Computed values

| compound | space group | system | functional | computed band gap [eV] | experimental value |
|---|---|---|---|---|---|
| BaPd2Ge | R-3m | - | HSE06 hybrid DFT | 0.0 | - |
| sodium zinc phosphide NaZnP | P-6m2, no. 187 | - | DFT (PBEsol) | 0.5 | - |
| β-gallium oxide | C2/m, no. 12 | (001)-plane biaxial strain: +2% | r2SCAN meta-GGA | 2.7 | unstrained Ga2O3 (β, C2/m): band gap = 4.6 eV |
| TiPd4 intermetallic | I4/m, no. 87 | in the TiCu4 lattice | HSE06 hybrid DFT | 0.0 | - |